First-principles data

PBEsol predicts that the (11-20) surface of La2Ni2AsP in P-6m2 (4.1 Å film) has a theoretical band gap of 0.21 eV.

r2SCAN+SOC gives Ti substituting for Nb in Nb2Mo2C3 in C2/m (1 in 8) (remark: doubtful: it includes the strain energy of another functional's geometry) a substitution energy of -0.93 eV.

r2SCAN gives orthorhombic Al2B2Fe3 in No. 65 a lowest optical phonon at the zone centre (negative if imaginary) of 154.0 cm⁻¹.

PBEsol predicts that CsZnAs in P-6m2 has a lowest optical phonon at the zone centre (negative if imaginary) of 60.24 cm⁻¹.

r2SCAN gives a carbon-for-selenium substitution (6-fold site) in hexagonal Se4Ti3 in No. 176 (1 of 16 replaced) a lattice constant a of 9.797 Å, a lattice constant c of 3.547 Å, a mean distance from the doped site to its 6 nearest neighbours of 2.274 Å and a change in volume per atom of -2.842 %.

PBEsol predicts that monoclinic Bi2BrIPb4 in No. 10 has a density of states within about 0.4 eV of the Fermi level of 0.090 states/eV per atom and an energy of mixing from Pb2BiI and Pb2BiBr in the R-3m structure of 4.549 meV/atom.

r2SCAN gives a neutral tungsten-on-nickel antisite defect in tetragonal Co2NiW in No. 123 (32-atom supercell, referenced to the pure elements) a formation energy of 1.16 eV.

PBEsol predicts that rhombohedral Fe6Ge4Mg in No. 166 (remark: doubtful) has a magnetic moment of 0.88 μB per atom.

HSE03 gives monoclinic Al3Ga2Mg2 in No. 12 a density of states within about 0.4 eV of the Fermi level of 0.272 states/eV per atom.

HSE06 predicts that a neutral Zr vacancy (site 2 of 2) in HfZr6In in P-6m2 (24-atom cell, from the pure elements) (remark: doubtful: it includes the strain energy of another functional's geometry) has a formation energy of 2.64 eV.

PBEsol gives trigonal MgSb2Zr in No. 164 a volume of 24.8 Å³ per atom.

HSE06 gives a neutral silver vacancy in tetragonal Ag2Au in No. 139 (27-atom host supercell) a density of states within about 0.4 eV of the Fermi level of 0.226 states/eV per atom.

PBEsol predicts that LiCd2GaSe2S2 in Fmm2 has a longitudinal speed of sound in a polycrystal of 3.962 km/s, a transverse speed of sound in a polycrystal of 1.957 km/s and an elastic Debye temperature of 226.9 K.

LDA gives orthorhombic Al4Ba3 (010) in No. 71 (slab thickness = 12.7 Å) a work function of 1.58 eV.

r2SCAN gives a neutral Pd-on-Ni antisite in PdNiGe in P4/nmm (24-atom cell, from the pure elements) a formation energy of 0.10 eV.

PBEsol gives FeCu4Pd4 in I4/mmm a density of states within about 0.4 eV of the Fermi level of 0.611 states/eV per atom, a spin polarisation near the Fermi level of -44.04 % and a largest spin moment on one atom of 3.125 μB.

SOGGA predicts that Ru substituting for Rh in ScHfIrRh in F-43m (1 in 8) has a density of states within about 0.4 eV of the Fermi level of 0.614 states/eV per atom.

r2SCAN gives CsCl-type RuV (110) (slab thickness = 4.2 Å) a density of states within about 0.2 eV of the Fermi level of 0.983 states/eV per atom.

PBEsol predicts that tetragonal CoIr3 (100) in No. 139 (slab thickness = 7.5 Å) has a density of states within about 0.2 eV of the Fermi level of 1.449 states/eV per atom, a spin polarisation near the Fermi level of -15.18 % and a largest spin moment on one atom of 1.635 μB.

rMS-RPBEl gives a neutral cobalt vacancy (next to 5 Co and 7 Ni) in orthorhombic CoNi in No. 59 (24-atom host supercell) a density of states within about 0.4 eV of the Fermi level of 0.905 states/eV per atom, a spin polarisation near the Fermi level of -66.62 %, a net spin moment of the cell of 28.19 μB and a largest spin moment on one atom of 1.944 μB.

r2SCAN predicts that the (11-20) surface of MgPt2Zn2Ga2 in R-3m (4.3 Å film) has a surface energy of 1.04 J/m².

r2SCAN gives Fe substituting for Mn in H4MnPO5F in P-1 (1 in 4) a theoretical widest gap near the Fermi level of 1.274 eV and a theoretical gap between filled and empty levels of 1.274 eV.

LDA predicts that tetragonal Ag3CuLa2Sn4 in No. 115 has a density of states within about 0.4 eV of the Fermi level of 0.375 states/eV per atom.

M06-2X gives a tellurium-for-polonium substitution in rock-salt strontium polonide (1 of 16 replaced) a theoretical widest gap near the Fermi level of 4.531 eV and a theoretical gap between filled and empty levels of 4.531 eV.

PBEsol gives hexagonal Sc2TiZn6 (10-10) in No. 191 (slab thickness = 19.2 Å) a magnetic moment of 0.02 μB per atom.

PET-OMat-S (machine-learned potential) gives tetragonal ordered ZrIn0.5Al0.5 in No. 119 a volume of 21.2 Å³ per atom.

PET-MAD-S 1.6 (machine-learned potential) predicts that tetragonal Ag2CdGeS4 in No. 121 has a volume of 23.0 Å³ per atom.

N12 predicts that orthorhombic ordered LaGa0.5Al2.5 (010) in No. 38 (slab thickness = 6.6 Å) has a work function of 3.09 eV.

r2SCAN predicts that monoclinic IO5Sr2 in No. 5 has a volume of 18.4 Å³ per atom.

PBEsol+DMFT gives trigonal Co2NiPd in No. 156 a largest lasting moment of a d shell in the paramagnet of 1.111 μB, a largest instantaneous moment of a d shell of 1.736 μB and a mass enhancement of the quasiparticles of 2.492.

r2SCAN predicts that tetragonal AlRu2Sc3 (101) in No. 123 (slab thickness = 12.3 Å) has a density of states within about 0.2 eV of the Fermi level of 0.625 states/eV per atom.

r2SCAN+SOC gives monoclinic Ca3CuPd in No. 11 a density of states within about 0.2 eV of the Fermi level of 0.447 states/eV per atom.